Compound	Space group	System	Functional	Remark	Result
surface reaction SiH$_2$CH$_3$_ads → CH$_3$_ads + SiH$_2$_ads on tetragonal WSi$_2$(112), Si termination	-	-	rev-vdW-DF2	-	TS C···Si distance (bond cleavage) 2.08 Å; rigid-slab imaginary frequency at the first-order saddle point, given as a positive number 149 cm^-1; net Bader charge on the adsorbate in the activated complex -0.15 e; zero-point energy contribution to the forward activation barrier -0.03 eV
Heusler Cu$_2$HfAl	Fm$\bar{3}$m	-	RPBE + Boltzmann transport with electron-phonon scattering	the same calculation in r2SCAN missed its lab check on Hall coefficients for a constant mean free path	295 K ordinary Hall coeff. (low field, − for electrons, + for holes) -2.69 ×10⁻¹⁰ m³/C; μ$_{Hall}$ (T = 295 K, e-ph scattering only) 20 cm² V⁻¹ s⁻¹
the gas-phase abstraction Al(CH3)2Cl + Cl → Al(CH2)(CH3)Cl + HCl	-	-	ωB97X-D3(BJ)	-	Δ$_r$S(298 K, 1 bar) 21.0 J/(mol K); vibrational zero-point term in Δ$_r$H -14.7 kJ mol⁻¹
wurtzite AlN	P63mc	As on N's site	DD-RSH-CAM	-	trap level E$_t$ − E$_v$ (+3/+1) 1.12 eV; trap depth E$_c$ − E$_t$ (+3/+1) 5.28 eV; trap level E$_t$ − E$_v$ (+1/0) 1.79 eV; trap depth E$_c$ − E$_t$ (+1/0) 4.61 eV
monoclinic HfO2(010) between TiN(001) electrodes	-	O atom (bonded to 3 Hf at 2.06 to 2.16 Å; 4.4 Å into the monoclinic HfO2(010) from the electrode's outer plane) in a stack	r²SCAN	one small model of the interface; the stack has a lower, rebuilt form	topological (Bader) charge of O in the ground state -1.34 e; electron gain Δn at the core-hole site (bands within ~1 eV of E$_F$) 0.00
single Ir adatom at an Sb-substituted A-type step of Ir(111), with every second edge atom replaced by Sb	-	-	r2SCAN+rVV10	this method missed its lab check on metal adatoms; the added element's arrangement is assumed; one such structure, met by chance	E$_{ads}$ (free-atom reference) after it has entered or rearranged the surface -8.342 eV
amorphous InGaZnO4 of low density (5.24 g/cm³)	-	In atom (bonded to 5 O at 2.01 to 2.28 Å), defect-free, quenched sample 4	HSE06 on r2SCAN geometries	such values missed their lab check, which had only other elements; a learned potential made the glass; the sign means little, as η is near 1	¹¹⁵In quadrupolar coupling constant C_Q -261 MHz
CH$_2$C(C)CHC/Ru(0001) adsorption system	-	-	rev-vdW-DF2	-	net adsorbate charge (Bader partitioning of the electron density) -1.06 e; adsorption-induced work function change at a coverage of one adsorbate per 1.02 nm² -0.44 eV; highest harmonic wavenumber of the adsorbate 3114 cm^-1